Calculated properties

r²SCAN+rVV10 gives Cs2NiP2 in Cmcm an EFG tensor eigenvalue V_zz for Ni of -3.10 ×10²¹ V/m², a Ni quadrupolar asymmetry parameter η_Q of 0.07, a magnitude of the Ni quadrupole coupling constant of 12.1 MHz, a highest ν_NQR(Ni) of 6.07 MHz, an EFG tensor eigenvalue V_zz for P of 6.08 ×10²¹ V/m² and a P quadrupolar asymmetry parameter η_Q of 0.17.
r2SCAN predicts that YNpAs2 in P4/mmm has a theoretical band gap of 0.00 eV.
r²SCAN+rVV10 shifted to the HSE06 gap gives Rb2CeI4Cl2 in C2/m, No. 12 a principal refractive index at 589 nm (47° from a) of 2.08, a n (λ = 589 nm, E at 38° to c) of 2.54 and a real part of the refractive index for E ∥ b at 589 nm of 2.82.
r2SCAN predicts that Li13Cd3 in Amm2, No. 38 has a ρλ figure of merit along the worst transport axis of 16.0 ×10⁻¹⁶ Ω m².